Within HSE12s, the Ag1 Au2 Sr1 Zn2(10-10) surface [P-3m1, No. 164] (film 15.4 angstroms in thickness) is found to have a density of states N(E) averaged over approximately EF ± 0.2 eV of 0.334 states/eV per atom. Within PBEsol, Ir1 Nb4 Ru5 [P-1, No. 2] is found to have a density of states N(E) averaged over approximately EF ± 0.2 eV of 0.666 states/eV per atom, a VRH shear modulus G of 102.7 GPa, an E_VRH of 273.0 GPa, a Poisson's ratio (Voigt–Reuss–Hill average) of 0.329, a longitudinal wave velocity of the polycrystalline aggregate of 5.864 km/s and a speed of sound (shear waves, polycrystal) of 2.961 km/s.